1. amorphous In-Ga-Zn-O (In:Ga:Zn = 1:1:4), Zn atom (bonded to 4 O; to 5 O without the defect; 3.62 Å from the defect) at an O vacancy (charge 0; the missing O was bonded to 1 In, 1 Ga and 1 Zn; nearest metals Ga at 1.4 Å, Zn at 1.5 Å, In at 2.8 Å, Ga at 3.3 Å and Zn at 3.5 Å): LAK on r2SCAN geometries (remark: such values missed their lab check; a learned potential made the glass) ⁶⁷Zn quadrupolar coupling constant C_Q -8.6 MHz
2. neutral Sn atom interacting with a neutral Ta atom in vacuum, lowest-energy state found, classical scattering from the repulsive branch, as a function of c.m. collision energy: scalar-relativistic Hartree-Fock (remark: not checked against measurements) σMT(E = 100 eV) 5.66 Å², σMT(E = 300 eV) 3.60 Å², σMT(E = 1000 eV) 2.05 Å², σMT(E = 3000 eV) 1.16 Å²
3. interstitial O near the interface of amorphous HfO2 on amorphous In3GaZn2O8, 2.8 Å into the amorphous HfO2 from interface 1, bonded to 3 Hf + 1 O at charge +2, bonded to 3 Hf at charge -2: HISS (remark: one site in one model; shallow levels aren't counted; includes a wider rearrangement of the stack; the defect moves or rebonds away from this site) equilibrium trap charge state with EF at Ev of a-In3GaZn2O8 2 e, stable charge state with the Fermi level at the conduction band minimum of a-In3GaZn2O8 -2 e
4. a-HfO2 on a-Al2O3, O atom (bonded to 1 Al at 1.84 Å and 2 Hf at 2.08 to 2.12 Å; 2.8 Å from the defect's centre; 1.7 Å into the amorphous HfO2 from the interface) at an O vacancy (charge +1; spin moment 1 μB; 3.1 Å into the amorphous HfO2 from the interface) in a stack: r2SCAN ΔSCF on HSE06 geometries (remark: atoms' shifts narrowly missed their lab check; one small model of the interface; the mean of any spin-split line) O 1s binding energy shift relative to the average inside the defect-free amorphous HfO2 0.74 eV